Calculated properties

## the reaction RhF6* → RhF5* + F* on Al/Rh-terminated RhAl(110) precovered with 15.8 Rh per nm², 1.01 nm² cell
harmonic transition-state theory on rev-vdW-DF2 results
remark: this method missed its lab check on clean surfaces' barriers; the surface itself rearranges; the program warned about an electronic state; may be too fast, as any rise to the separated fragments isn't counted
log10 of the forward rate constant in s⁻¹ (200 °C): 9.6
log10 of the forward rate constant in s⁻¹ (300 °C): 10.1
log10 of the forward rate constant in s⁻¹ (400 °C): 10.5

## removal of NCO from gaseous Si(NCO)₄ to leave Si(NCO)₃
CCSD(T)//ωB97X-D3(BJ) results
remark: not checked against measurements
bond dissociation energy at 0 K: 5.38 eV

## Ti₂AlN in #194, Au diffusion by exchange with a vacancy, on Al's site, paired with a vacancy of Al
PBEsol on r²SCAN geometries results
remark: not checked against measurements
solute-vacancy binding energy (positive if they attract): 0.03 eV

## F-covered Si(111) at 5.2 F atoms/nm², starting from the clean (2×2) reconstruction with adatoms and rest atoms, 1.53 nm² cell
RPBE//r²SCAN+rVV10 results
remark: a rebuilt layer, which a real surface needn't reach; r2SCAN+rVV10 missed its lab check on level shifts
shift of the vacuum level from the unmodified surface (against the potential deep in the slab): 0.82 eV